{"compound": "bare TiN(100) surface", "system": "reaction MoCl5 → MoCl4* + Cl* at a full inhibitor layer of hexanethiol (bound by HexSH → C6H13S* + ½ H2; 5.6 per nm²), less one molecule per cell,, 1.78 nm² cell, gas at 10 Pa", "method": "transition-state theory on r2SCAN+rVV10", "remark": "not checked against measurements; from a constrained structure, not a true saddle; other bonds change too; the inhibitors move aside, over an unknown barrier; the top may be a constrained point on the way into the layer; with estimated vibrations", "log10 kr (reverse reaction, kr in s⁻¹) at 400 °C": -7.6}
{"compound": "amorphous HfO2 with 6.7 OH/nm²", "system": "reaction O-H* + HfCp(NMe2)3 → O-Hf(C5H5)(NMe2)2* + HNMe2 (HfCp(NMe2)3 = (cyclopentadienyl)tris(dimethylamido)hafnium) at a full inhibitor layer of methanethiol (bound by MeSH + OH* → CH3S* + H2O; 3.3 per nm²), less one molecule per cell,, 1.19 nm² cell, gas at 10 Pa", "method": "transition-state theory on r2SCAN+rVV10", "remark": "not checked against measurements; a spectator ligand has slipped on or left its metal; one patch of a glass that a learned potential made; with estimated vibrations", "log10 kr (reverse reaction, kr in s⁻¹) at 250 °C": 11.3}
{"compound": "bare W(110)", "system": "reaction HfCp2Me2 → Hf(C5H5)2Me* + Me* (HfCp2Me2 = bis(cyclopentadienyl)dimethylhafnium) at a full inhibitor layer of butanal (bound by butanal → C4H7O* + ½ H2; 4.0 per nm²), 1.48 nm² cell, gas at 10 Pa", "method": "transition-state theory on optB88-vdW//r2SCAN+rVV10", "remark": "not checked against measurements; a product has no bond to the surface, and might desorb; from a constrained structure, not a true saddle; other bonds change too; the inhibitors move aside, over an unknown barrier; the top may be a constrained point on the way into the layer; with estimated vibrations", "log10 kr (reverse reaction, kr in s⁻¹) at 250 °C": -1.1}
{"compound": "Ru (0001), bare", "system": "reaction RuCp2 → C10H9Ru* + H* (by C-H scission; RuCp2 = bis(cyclopentadienyl)ruthenium) at a full inhibitor layer of (dimethylamino)trimethylsilane (bound by SiMe3(NMe2) → SiC5H14N* + ½ H2; 1.9 per nm²), less one molecule per cell,, 1.57 nm² cell, gas at 10 Pa", "method": "transition-state theory on rev-vdW-DF2//r2SCAN+rVV10", "remark": "not checked against measurements; other bonds change too; the inhibitors move aside, over an unknown barrier; with estimated vibrations", "log10 kr (reverse reaction, kr in s⁻¹) at 250 °C": 8.9, "log10 of the reaction probability at 250 °C": 0.0}
{"compound": "amorphous Si3N4 with 4.3×10¹⁴ cm⁻² NH2 and 4.3×10¹⁴ cm⁻² NH", "system": "reaction C3H8Cl2NSi* + H* → C3H9Cl2NSi at a full inhibitor layer of trichloro(propyl)silane (bound by Si(nPr)Cl3 + H* → SiC3H7Cl2* + HCl; 2.6 per nm²), 1.16 nm² cell", "method": "transition-state theory on ωB97M-V//r2SCAN+rVV10", "remark": "r2SCAN+rVV10 missed its lab check on layers' densities and losses; its edge-sharing tetrahedra may be unusually reactive; one patch of a glass that a learned potential made; other bonds change too; the slab has a lower form", "log10 kr (reverse reaction, kr in s⁻¹) at 250 °C": 8.0, "Arrhenius activation energy for desorption of the gaseous product at 250 °C [eV]": 0.94, "log10 k in s⁻¹ for the product desorption step at 250 °C": 9.1}
{"compound": "Cu (111), bare", "system": "reaction Hf(NMe2)4 → C8H23HfN4* + H* (by C-H scission; Hf(NMe2)4 = tetrakis(dimethylamido)hafnium) at a full inhibitor layer of 1,3-dimethylimidazol-2-ylidene (bound by IMe → C5H7N2* + ½ H2; 3.4 per nm²), less one molecule per cell,, 1.48 nm² cell, gas at 10 Pa", "method": "transition-state theory on optB88-vdW//r2SCAN+rVV10", "remark": "not checked against measurements; a product has no bond to the surface, and might desorb; from a constrained structure, not a true saddle; its electronic state is in doubt; the inhibitors move aside, over an unknown barrier; with estimated vibrations", "log10 kr (reverse reaction, kr in s⁻¹) at 250 °C": 10.8}
{"compound": "Cu2O(100) with a bridging OH density of 5.6 nm⁻², as a model of the native oxide on Cu", "system": "reaction O-H* + Ru(PhEt)(Et-chd) → O-Ru(PhEt)(Et-chd·H)* (Ru(PhEt)(Et-chd) = (1-ethyl-1,4-cyclohexadiene)(ethylbenzene)ruthenium), 1.43 nm² cell, gas at 10 Pa", "method": "transition-state theory on rev-vdW-DF2//r2SCAN+rVV10", "remark": "this method missed its lab check on sticking probabilities; a lower path may exist", "log10 kr (reverse reaction, kr in s⁻¹) at 250 °C": 6.2}
{"compound": "amorphous SiO2 with 4.1 OH/nm²", "system": "reaction O-H* + Hf(MeCp)2Me2 → O-Hf(MeCp)2Me* + CH4 (Hf(MeCp)2Me2 = dimethylbis(methylcyclopentadienyl)hafnium) at a full inhibitor layer of (dimethylamino)trimethylsilane (bound by SiMe3(NMe2) + H* → SiC3H9* + C2H7N; 2.8 per nm²), 1.45 nm² cell, gas at 10 Pa", "method": "transition-state theory on optB88-vdW//r2SCAN+rVV10", "remark": "not checked against measurements; a spectator ligand has slipped on or left its metal; from a constrained structure, not a true saddle; one patch of a glass that a learned potential made; the slab has a lower form; with estimated vibrations", "log10 kr (reverse reaction, kr in s⁻¹) at 250 °C": 2.6}
{"compound": "amorphous Al2O3 with 7.2 OH/nm²", "system": "reaction [C5H7O2]* + HfCl4 → Cl* + [C5H7O2]HfCl3* at a full inhibitor layer of acetylacetone (enol) (bound by Hacac + OH* → C5H7O2* + H2O; 3.6 per nm²), 1.11 nm² cell, gas at 10 Pa", "method": "transition-state theory on ωB97M-V//r2SCAN+rVV10", "remark": "not checked against measurements; a product has no bond to the surface, and might desorb; an unconfirmed saddle; one patch of a glass that a learned potential made; the slab has a lower form; with estimated vibrations", "log10 kr (reverse reaction, kr in s⁻¹) at 250 °C": -1.8}
{"compound": "Mo (110), bare", "system": "reaction SiH3(NiPr2) → SiH2(NiPr2)* + H* (SiH3(NiPr2) = (diisopropylamino)silane) at a full inhibitor layer of aniline (bound by aniline → C6H6N* + ½ H2; 2.6 per nm²), 1.54 nm² cell, gas at 10 Pa", "method": "transition-state theory on r2SCAN+rVV10", "remark": "not checked against measurements; a product has no bond to the surface, and might desorb; other bonds change too; with estimated vibrations", "log10 kr (reverse reaction, kr in s⁻¹) at 250 °C": -6.9}
{"compound": "H-capped silicon (100)-(2×1) surface, one H on each atom of the dimers", "system": "reaction RuO4 → RuO3* + O* (with further changes of bonds, opening one of the surface's Si-Si bonds, with one of its O inserted into a bond of the surface), 1.18 nm² cell, gas at 10 Pa", "method": "transition-state theory on HSE06-D3(BJ)//r2SCAN+rVV10", "remark": "r2SCAN+rVV10 missed its lab check on sticking probabilities; a higher saddle may lie on the way; a lower, reacted state exists; a spin crossing wasn't calculated; a structure isn't fully relaxed; an unconfirmed saddle; other bonds change too; the path was followed in a higher electronic state; with estimated vibrations", "log10 kr (reverse reaction, kr in s⁻¹) at 250 °C": 10.4, "log10 of the reaction probability at 250 °C": 0.0}